- W diffusion along the Σ5(210)[001] symmetric tilt GB in bcc Mo: RPBE (remark: the same calculation in r2SCAN missed its lab check; may depend on the cell's width) energy of the W_Mo–V_Mo pair relative to the most stable W state there 0.53 eV